Calculated properties

* Ca2IrSi (space group Amm2): r2SCAN meta-GGA intrinsic resistivity at 300 K 26.4 micro-ohm cm
* LaRh2Pt3 (space group Cmmm): GGA-PBEsol intrinsic resistivity at 300 K 20.3 micro-ohm cm